formula  system  method  remark  formation energy (charge -1) [eV]
fluorine interstitial (F_i) in amorphous In-Zn oxide with In:Zn = 1:5  fluoride site in the -1 state, F bound to 2 In (2.13, 2.38 Å), E_F at the CB edge, ref. ½F2  HSE06 (relaxed in HSE06)  a learned potential made the glass; not checked against measurements; one site in one model  -3.28